Calculated properties

Compound, Space group, Functional, Shear modulus [GPa], Young's modulus [GPa]
Zr₅Sb₃As, "P6₃/mcm, No. 193", r2SCAN+rVV10, 61, 157
Li₃BiS₃, "R3̄, No. 148", r2SCAN, 26, 65
SnSb₃, "R3̄m, No. 166", r2SCAN+rVV10, 20, 51
Rh₃SnB, "Pm3̄m, No. 221", r2SCAN, 78, 209